DFT results

Calculations on a (100)-oriented Ta4Nb4Mo surface (space group I4/mmm) (9.8 Å thick film) with HSE12 yield a near-Fermi-level density of states (DOS, window half-width ≈ 0.2 eV) of 0.679 states/eV per atom.